At the r2SCAN level, Ti2NiBe (Pmmn) shows a bulk modulus of 140 GPa.
At the r2SCAN level, Ca2La4N6Ni3 (I4/mmm) shows a bulk modulus of 115 GPa.